Q: What does r2SCAN give for Pb$_{3}$Si in Pmma?
A: The electronic DOS in a window of about ±0.2 eV centered on the Fermi energy is 0.232 states/eV per atom.

Task: estimate the r2SCAN result for ZrNi4Au4 in I4/mmm.
Answer: electronic DOS in a window of about ±0.2 eV centered on the Fermi energy 0.504 states/eV per atom

Task: estimate the rVV10 result for PdNb$_{2}$S$_{6}$ in C2/m.
Answer: electronic DOS in a window of about ±0.2 eV centered on the Fermi energy 0.173 states/eV per atom

Q: What does HSE06 give for Ba$_{2}$PdNiSb$_{2}$ in P$\bar{6}$m2 (+2.4% biaxial strain in the (0001) plane, other dimensions held) (remark: doubtful: the run may have ended in a false, metastable or unconverged electronic or spin state)?
A: The electronic DOS in a window of about ±0.2 eV centered on the Fermi energy is 0.552 states/eV per atom, the electron spin polarization in an energy window around E$_{F}$ is -40.97 %, the maximum site-projected spin moment is 0.291 μ_B and the strain energy E$_{s}$ is 14.71 meV/atom.

Task: estimate the optB88-vdW+SOC result for Ti$_{2}$TaV$_{3}$C$_{4}$ in P$\bar{3}$m1.
Answer: electronic DOS in a window of about ±0.2 eV centered on the Fermi energy 0.538 states/eV per atom, maximum site-projected spin moment 0.637 μ_B and magnitude of the largest atomic orbital magnetic moment 0.002 μ_B

Task: estimate the r2SCAN result for ordered ScTe$_{0.5}$S$_{0.5}$ in P4/mmm (on the lattice of Sc2TeSe).
Answer: electronic DOS in a window of about ±0.2 eV centered on the Fermi energy 0.734 states/eV per atom, mean magnitude of the group velocity on the Fermi surface 5.247 10⁵ m/s, isotropic shear modulus μ (Hill approximation) 34.20 GPa, Hill Young's modulus E$_{H}$ 87.04 GPa, elastic stiffness c11 109.3 GPa and elastic stiffness c12 61.84 GPa

Q: What does HISS+SOC give for TiNiSi2 in Pmn21?
A: The electronic DOS in a window of about ±0.2 eV centered on the Fermi energy is 0.182 states/eV per atom.

Task: estimate the WC result for TiW$_{2}$Mn in P4/nmm.
Answer: electronic DOS in a window of about ±0.2 eV centered on the Fermi energy 0.575 states/eV per atom

Q: What does HSE06+D3(BJ) give for VS$_{2}$ in P6$_{3}$mc?
A: The electronic DOS in a window of about ±0.2 eV centered on the Fermi energy is 0.428 states/eV per atom.

Task: estimate the LDA result for Ti$_{6}$Ge$_{2}$Ta in P$\bar{6}$2m.
Answer: electronic DOS in a window of about ±0.2 eV centered on the Fermi energy 0.907 states/eV per atom

Task: estimate the HSE06 result for Hf$_{3}$Pt in Pm$\bar{3}$n.
Answer: electronic DOS in a window of about ±0.2 eV centered on the Fermi energy 0.692 states/eV per atom

Q: What does r2SCAN give for AuAg6 in R-3m (at 5 GPa)?
A: The electronic DOS in a window of about ±0.2 eV centered on the Fermi energy is 0.262 states/eV per atom.

Task: estimate the vdW-DF3-opt1 result for Ta$_{5}$Nb in P$\bar{3}$m1.
Answer: electronic DOS in a window of about ±0.2 eV centered on the Fermi energy 1.315 states/eV per atom

Task: estimate the optB88-vdW result for Ge$_{3}$SSe$_{3}$Te$_{2}$ in P3m1 (-3.6% biaxial strain in the (0001) plane).
Answer: electronic DOS in a window of about ±0.2 eV centered on the Fermi energy 0.481 states/eV per atom

Q: What does MS1 give for V$_{3}$MoN$_{2}$ in P3m1?
A: The electronic DOS in a window of about ±0.2 eV centered on the Fermi energy is 0.593 states/eV per atom.

Q: What does r2SCAN give for V$_{2}$GaO$_{6}$ in C2/m?
A: The electronic DOS in a window of about ±0.2 eV centered on the Fermi energy is 0.290 states/eV per atom, the electron spin polarization in an energy window around E$_{F}$ is 99.98 % and the maximum site-projected spin moment is 0.542 μ_B.

Q: What does r²SCAN+D3(BJ) give for HfTaSnTe6 in P3m1 (+3% uniaxial strain along [1-100], other dimensions held)?
A: The electronic DOS in a window of about ±0.2 eV centered on the Fermi energy is 0.414 states/eV per atom, the strain energy E$_{s}$ is 6.369 meV/atom and the tension-positive uniaxial stress is 2.212 GPa.

Task: estimate the HSE06 result for Sc$_{4}$PdPt$_{2}$Ga in R$\bar{3}$m (+1.5% uniaxial strain along [0001]).
Answer: electronic DOS in a window of about ±0.2 eV centered on the Fermi energy 0.469 states/eV per atom, strain energy E$_{s}$ 1.911 meV/atom and tension-positive uniaxial stress 2.150 GPa

Task: estimate the HSE06 result for AgCu$_{3}$ in C2/m (-1.2% biaxial strain in the (001) plane).
Answer: electronic DOS in a window of about ±0.2 eV centered on the Fermi energy 0.210 states/eV per atom and mean magnitude of the group velocity on the Fermi surface 13.58 10⁵ m/s

Task: estimate the rVV10 result for Zr$_{5}$TaGe$_{4}$ in P4/m (remark: doubtful: the k-mesh, or the interpolation on it, may be too coarse).
Answer: electronic DOS in a window of about ±0.2 eV centered on the Fermi energy 0.678 states/eV per atom

Task: estimate the PBEsol result for Ti4TaC5 in I4/m (at 5 GPa).
Answer: electronic DOS in a window of about ±0.2 eV centered on the Fermi energy 0.222 states/eV per atom

Task: estimate the MS-PBEl result for HfCr$_{2}$C$_{2}$ in R$\bar{3}$m (on the lattice of HfW2C2).
Answer: electronic DOS in a window of about ±0.2 eV centered on the Fermi energy 0.583 states/eV per atom, electron spin polarization in an energy window around E$_{F}$ 36.57 % and maximum site-projected spin moment 2.251 μ_B

Task: estimate the MS-B86bl result for MnCo3Pt2Ni2 in P-4m2 (at 12 GPa).
Answer: electronic DOS in a window of about ±0.2 eV centered on the Fermi energy 0.536 states/eV per atom, electron spin polarization in an energy window around E$_{F}$ -30.14 % and maximum site-projected spin moment 3.554 μ_B

Q: What does SCAN+rVV10 give for La$_{2}$CuAu$_{3}$In$_{4}$ in P$\bar{4}$m2 (remark: doubtful)?
A: The electronic DOS in a window of about ±0.2 eV centered on the Fermi energy is 0.492 states/eV per atom.